DFT results

- LiZn3 [P6_3/mmc]: PW91 (remark: doubtful: it includes the strain energy of another functional's geometry) enthalpy of mixing ΔH_mix with respect to pure P63/mmc lithium and P63/mmc zinc -182.0 meV/atom